DFT results

Compound & Space group & Case & Functional & Remark & Result \\
\hline
MgCdZnSe3 & P3m1 & - & rSCAN & - & conduction-band effective mass 0.13 m₀ \\
Al$_2$NiIrMo$_{12}$ & Pmm2 & neutral interstitial nitrogen, cell size N$_{atoms}$ = 32 & r2SCAN meta-GGA & - & density of states within about 0.4 eV of the Fermi energy 0.698 states/eV per atom \\
potassium hexafluorophosphate & R$\bar{3}$ & (11$\bar{2}$0) slab, 11.0-Å-thick slab & HSE06 hybrid DFT & doubtful & electron affinity χ 1.27 eV \\
Nb$_2$Co$_3$Ag & Ama2 & - & DFT (PBEsol) & - & bulk modulus 203 GPa \\
InNiO$_3$ & R3c & - & mBEEF & - & largest single-site spin moment (m$_{max}$) 1.002 μ_B \\
IrRhNi$_2$ & I$\bar{4}$m2 & (100) slab, 5.4-Å-thick slab & r2SCAN+rVV10 & - & density of states within about 0.2 eV of the Fermi energy 1.692 states/eV per atom \\
FePdNi & P$\bar{6}$m2 & - & DFT (PBEsol) & - & net magnetization 1.27 μ_B/atom \\
Sc$_2$GeO$_5$ & C2/c & - & MACE-MPA-0 (machine-learned potential) & - & bulk modulus 137 GPa \\